{"formula": "MoNi3Pt12", "sg": "#123", "xc": "r²SCAN", "atomic volume [Å3/atom]": 14.5}